Hf5C3Sn2 (P-1), neutral Sn-on-Hf antisite defect (SnHf) (site 2 of 3), supercell of 30 atoms / r2SCAN+D3(BJ)+SOC / density of states within about 0.4 eV of the Fermi level: 0.293 states/eV per atom
Ta6W2SeSTe14 (Pm) / r2SCAN+rVV10 (remark: doubtful: the cells may differ in a second way, such as a distortion that only some of them made, so their differences needn't come from the stated change) / lattice constant a: 6.271 Å / lattice constant b: 3.605 Å
YTaO4 (Pmn21), (100) surface, 5.3 Å film / PBEsol / electron affinity: 2.92 eV
VSnS4 (Imma), (110) facet, thickness t = 7.4 Å / PBEsol (remark: doubtful) / spin polarisation near the Fermi level: 46.02 %
Nb3Mo (P4/mmm) / HSE06 / density of states within about 0.4 eV of the Fermi level: 0.970 states/eV per atom
Al3SbAs2 (Imm2) / PBEsol / volume: 24.9 Å³ per atom
TaMo2CN2 (P-6m2), (11-20) facet, thickness t = 7.2 Å / optB88-vdW (remark: doubtful: it includes the strain energy of another functional's geometry) / surface energy: 3.10 J/m²
Y4RuCu3, (110)-cut slab, thickness ~7 Å, Ni replacing the outermost Cu atoms / r2SCAN / density of states within about 0.2 eV of the Fermi level: 0.829 states/eV per atom
Ti8PdSi2Sb4 (C2) / MS-B86bl / density of states within about 0.4 eV of the Fermi level: 0.838 states/eV per atom
HgGaSbTe (R3m) / r2SCAN+D3(BJ) / volume: 31.4 Å³ per atom
Hf3MnRu2 (P4/mmm) / PBEsol+DMFT / largest lasting moment of a d shell in the paramagnet: 0.516 μB / largest instantaneous moment of a d shell: 1.880 μB / mass enhancement of the quasiparticles: 1.403
RuAl5 (I4/mcm), Pd substituting for Ru, 1 in 8 / r2SCAN / substitution energy: -0.17 eV
Zr3NbGa2C2 (P3m1) / PET-OMAD-S (machine-learned potential) / bulk modulus: 132 GPa
Mg3SnSe4 (I-42m), (100) facet, thickness t = 15.4 Å / r2SCAN+D3(BJ) / electron affinity: 5.45 eV
MgRh2Bi4 (R-3m) / HSE06 (remark: doubtful: it includes the strain energy of another functional's geometry) / formation energy: -0.33 eV per atom
ScRhPt2 (P4/mmm), neutral Pt-on-Sc antisite, 32-atom cell, from the pure elements / HSE06 (remark: doubtful: it includes the strain energy of another functional's geometry) / formation energy: 4.45 eV
ZrRh3Ge2 (P6_3/mmc), (10-10) facet, thickness t = 11.0 Å / vdW-DF3-opt1 / density of states within about 0.2 eV of the Fermi level: 0.468 states/eV per atom
Cu2MoSe4 (P-42m) / r2SCAN+rVV10 / formation energy: -0.39 eV per atom
CaBi2O4 (R-3m) / mBEEF (remark: doubtful: it includes the strain energy of another functional's geometry) / formation energy: -1.83 eV per atom
Ba2Au4In3Sb (P-4m2), neutral Au vacancy defect (VAu) (site 1 of 3), 30-atom simulation cell, with respect to the elemental phases / r2SCAN / formation energy: 0.76 eV
WTiC2 (P31m), Ta incorporated on the Ti sublattice (TaTi) (3-fold site), 1 in every 9 substituted / HSE06 / substitution energy: -0.05 eV
stannite Cu2CdGeSe4 (I-42m), Sn substituting for Cu, 1 in 8 / PBEsol / substitution energy: 1.46 eV
Co2NiCu (P3m1), neutral Ni-on-Cu antisite defect (NiCu), supercell of 36 atoms / r2SCAN / density of states within about 0.4 eV of the Fermi level: 0.742 states/eV per atom / spin polarisation near the Fermi level: -58.74 % / net spin moment of the cell: 39.1 μB / largest spin moment on one atom: 1.901 μB
BeHgZn2S4 (R3m) / r2SCAN / lattice constant a: 3.786 Å / lattice constant c: 38.05 Å
Hf4ZrS8Te2 (P3m1), Se substituting for S (site 2 of 8), 1 in 24 / rVV10 / density of states within about 0.4 eV of the Fermi level: 0.253 states/eV per atom
VW (Cmmm), (100) surface, 4.6 Å film / PBEsol / mean distance to the nearest neighbour: 2.513 Å / distance between the film's outermost nuclei: 2.717 Å / shortest distance between two atoms: 2.504 Å
Pt4Au (I4/m), (101) facet, thickness t = 10.0 Å / optPBE-vdW / density of states within about 0.2 eV of the Fermi level: 1.535 states/eV per atom
ErIr2Si2 (I4/mmm), Rh substituting for Ir, 25% Rh / r2SCAN / density of states within about 0.4 eV of the Fermi level: 0.661 states/eV per atom / spin polarisation near the Fermi level: -51.81 % / net spin moment of the cell: 5.659 μB / largest spin moment on one atom: 2.849 μB
ScHf2TaC4 (P2/m), neutral Sc-on-Ta antisite defect (ScTa), supercell of 32 atoms / LDA / density of states within about 0.4 eV of the Fermi level: 0.225 states/eV per atom
Co9B2Ge4 (I-42m), neutral H interstitial, 30-atom cell, from the pure elements / PBEsol / formation energy: -0.02 eV
RhCo (P4/mmm) / PBEsol / elastic constant C12: 84.79 GPa / elastic constant C13: 170.5 GPa / elastic constant C33: 329.4 GPa / elastic constant C44: 182.9 GPa / largest spin moment on one atom: 1.305 μB / Poisson's ratio (Hill average): 0.252
In3Al2PAs4 (Imm2), (100) facet, thickness t = 4.1 Å / r2SCAN / electron affinity: 3.52 eV